DFT results

r²SCAN-D4//ωB97X-D3(BJ) gives the gas-phase EI fragmentation SO$_{2}$Cl + e⁻ → [SOCl]⁺ + O + 2e⁻ (remark: not checked against measurements) a thermochemical reaction threshold ΔE(0 K) of 13.45 eV.